DFT results

We ran rev-vdW-DF2//r²SCAN+rVV10 on the reaction O-H* + InMe3 → O-InMe2* + CH4 (InMe3 = trimethylindium) at a full inhibitor layer of (dimethylamino)trimethylsilane (bound by SiMe3(NMe2) + H* → SiC3H9* + C2H7N; 2.5 per nm²), less one molecule per cell, on amorphous HfO2 with 6.7 OH per nm² (1.19 nm² cell) (remark: not checked against measurements; one patch of a glass that a learned potential made) and found that its transition-state energy (relative to the separated reactants) is -0.11 eV, its activation barrier (from the adsorbed state) is 0.81 eV, its shift of the transition-state energy by the inhibitor (inhibited less uninhibited surface, each at its best site) is 0.45 eV, its reaction energy (from the separated reactants to the adsorbed products) is -0.86 eV and its reaction energy (from the separated reactants to the separated products) is -1.77 eV.

When the reaction HfCl4 → HfCl3* + Cl* at a full inhibitor layer of butylsilane (bound by SiH3(nBu) → SiC4H11* + ½ H2; 4.7 per nm²) on bare W(110) (1.48 nm² cell) is calculated with r²SCAN+rVV10 (remark: not checked against measurements; from a constrained structure, not a true saddle; other bonds change too; the top may be a constrained point on the way into the layer), the transition-state energy (relative to the separated reactants) is 1.02 eV and the shift of the transition-state energy by the inhibitor (inhibited less uninhibited surface, each at its best site) is 4.04 eV.

When the reaction [C4H9S]* + MoO2Cl2 → Cl* + [C4H9S]MoO2Cl at a full inhibitor layer of butanethiol (bound by BuSH → C4H9S* + ½ H2; 5.7 per nm²) on ruthenium (0001) surface with an ordered (2×2) oxygen adlayer in hcp hollows at 1/4 monolayer coverage (1.76 nm² cell) is calculated with rev-vdW-DF2//r²SCAN+rVV10 (remark: not checked against measurements; from a constrained structure, not a true saddle; the top may be a constrained point on the way into the layer), the transition-state energy (relative to the separated reactants) is 2.06 eV.

When the reaction MoOCl4 → MoOCl3* + Cl* on Ge(100)-(2×1), with one H on each dimer atom (1.28 nm² cell) is calculated with r²SCAN+rVV10 (remark: this method missed its lab check on barriers; the saddle may be that of another motion), the transition-state energy (relative to the separated reactants) is -0.08 eV.

When the reaction O-H* + CCTBA → O-Co2(CO)6(C6H10·H)* (CCTBA = dicobalt hexacarbonyl tert-butylacetylene) at a full inhibitor layer of (dimethylamino)trimethylsilane (bound by SiMe3(NMe2) + H* → SiC3H9* + C2H7N; 2.8 per nm²) on amorphous SiO₂ surface with an OH density of 4.1 nm⁻² (1.45 nm² cell) is calculated with rev-vdW-DF2//r²SCAN+rVV10 (remark: not checked against measurements; a structure isn't fully relaxed; from a constrained structure, not a true saddle; one patch of a glass that a learned potential made; other bonds change too; the slab has a lower form), the transition-state energy (relative to the separated reactants) is 3.85 eV, the activation barrier (from the adsorbed state) is 4.40 eV and the shift of the transition-state energy by the inhibitor (inhibited less uninhibited surface, each at its best site) is 3.38 eV.

When the reaction [C4H7O]* + Mo(CO)6 → [C4H7O]Mo(CO)5* + CO at a full inhibitor layer of butanal (bound by butanal → C4H7O* + ½ H2; 5.6 per nm²), less one molecule per cell, on clean TiN (100) facet (1.78 nm² cell) is calculated with rev-vdW-DF2//r²SCAN+rVV10 (remark: not checked against measurements; an unconfirmed saddle), the transition-state energy (relative to the separated reactants) is 1.87 eV and the activation barrier (from the adsorbed state) is 2.21 eV.

When the reaction Ru(EtCp)2 → Ru(EtCp)* + EtCp* (Ru(EtCp)2 = bis(ethylcyclopentadienyl)ruthenium) at a full inhibitor layer of aniline (bound by aniline → C6H6N* + H*; 2.7 per nm²), less one molecule per cell, on bare amorphous Al2O3 (1.11 nm² cell) is calculated with r²SCAN+rVV10 (remark: not checked against measurements; an unconfirmed saddle; one patch of a glass that a learned potential made), the transition-state energy (relative to the separated reactants) is 2.94 eV and the shift of the transition-state energy by the inhibitor (inhibited less uninhibited surface, each at its best site) is 2.32 eV.

When the reaction [C6H6N]* + Hf(NMe2)4 → NMe2* + [C6H6N]Hf(NMe2)3 (Hf(NMe2)4 = tetrakis(dimethylamido)hafnium) at a full inhibitor layer of aniline (bound by aniline → C6H6N* + ½ H2; 3.9 per nm²) on clean Cu(100) surface (1.01 nm² cell) is calculated with optB88-vdW//r²SCAN+rVV10 (remark: not checked against measurements; a surface atom is drawn up, over an unknown barrier; an inhibitor lifts off the surface, over an unknown barrier; an unconfirmed saddle), the transition-state energy (relative to the separated reactants) is 0.85 eV and the activation barrier (from the adsorbed state) is 1.88 eV.

When the reaction Hf(NMe2)4 → HfC6H18N3* + C2H6N* (Hf(NMe2)4 = tetrakis(dimethylamido)hafnium) at a full inhibitor layer of butanethiol (bound by BuSH → C4H9S* + ½ H2; 5.0 per nm²) on Mo(110), with half a layer of O in threefold hollows (2×1) (1.82 nm² cell) is calculated with rev-vdW-DF2//r²SCAN+rVV10 (remark: not checked against measurements; from a constrained structure, not a true saddle; the inhibitors move aside, over an unknown barrier), the transition-state energy (relative to the separated reactants) is 5.75 eV and the activation barrier (from the adsorbed state) is 6.36 eV.

When the reaction Ru(tmm)(CO)3 → C7H5O3Ru* + H* (by C-H scission; Ru(tmm)(CO)3 = tricarbonyl(trimethylenemethane)ruthenium) at a full inhibitor layer of 3-hexyne (bound by hexyne → C6H9* + ½ H2; 3.0 per nm²), less one molecule per cell, on clean Pt(111) surface (1.67 nm² cell) is calculated with rev-vdW-DF2//r²SCAN+rVV10 (remark: not checked against measurements), the transition-state energy (relative to the separated reactants) is 0.36 eV, the activation barrier (from the adsorbed state) is 0.45 eV, the shift of the transition-state energy by the inhibitor (inhibited less uninhibited surface, each at its best site) is 2.69 eV and the reaction energy (from the separated reactants to the adsorbed products) is 0.07 eV.

We ran rev-vdW-DF2//r²SCAN+rVV10 on the reaction O-[C6H11]* + Ru(EtCp)2 → O-Ru(EtCp)* + [C6H11]EtCp (Ru(EtCp)2 = bis(ethylcyclopentadienyl)ruthenium) at a full inhibitor layer of 3-hexyne (bound by hexyne + H* → C6H11*; 2.7 per nm²), less one molecule per cell, on native oxide of tungsten, modeled as amorphous WO₃ with 4.1 OH per nm² (1.46 nm² cell) (remark: not checked against measurements; from a constrained structure, not a true saddle; one patch of a glass that a learned potential made) and found that its transition-state energy (relative to the separated reactants) is 4.34 eV and its activation barrier (from the adsorbed state) is 5.18 eV.

When the reaction AlMe2(OiPr) → AlMe(OiPr)* + Me* (AlMe2(OiPr) = isopropoxodimethylaluminium) on disordered RuO₂ on Ru(0001) with an OH density of 3.8 nm⁻² (ruthenium native-oxide model) (1.57 nm² cell) is calculated with r²SCAN+rVV10 (remark: this method missed its lab check on barriers; a higher saddle may lie on the way; a structure isn't fully relaxed; one patch of a glass that a learned potential made; the reference surface relaxed to a lower form), the transition-state energy (relative to the separated reactants) is -2.86 eV.